Calculated properties

1. Mg₈Ir₂Cu intermetallic in No. 12: DFT (r2SCAN) mean Bader charge (Mg) 1.47 e, mean Bader charge (Ir) -4.42 e, mean Bader charge (Cu) -2.95 e
2. RbAuI₂Br₂ in No. 14: r2SCAN+rVV10 mean Bader charge (Rb) 0.86 e, mean Bader charge (Au) 0.31 e, mean Bader charge (I) -0.20 e, mean Bader charge (Br) -0.39 e
3. Ta₂RhAl₃ intermetallic in No. 194: DFT (r2SCAN) mean Bader charge (Ta) 0.44 e, mean Bader charge (Rh) -3.53 e
4. lanthanum tantalum germanide (LaTaGe₃) in No. 194: DFT (r2SCAN) mean Bader charge (La) 1.55 e, mean Bader charge (Ta) 0.88 e, mean Bader charge (Ge) -0.81 e